DFT results

Task: estimate the ωB97X-D3(BJ) result for gaseous ZrCl3Br⁺ (doublet, cation of: bromotrichlorozirconium).
Answer: q_Hirshfeld(Zr) 0.78 e, lowest Hirshfeld partial charge on any Cl atom -0.04 e, highest net charge on an individual chlorine atom from Hirshfeld population analysis 0.04 e, q_Hirshfeld(Br) 0.26 e, net Hirshfeld spin population at the Zr site -0.01 and minimum stockholder (Hirshfeld) spin population at an individual Cl atom 0.00

Task: estimate the ωB97X-D3(BJ) result for gaseous Zr(SH)⁻ (singlet, rearranged, anion of: (sulfanyl)zirconium).
Answer: q_Hirshfeld(Zr) -0.14 e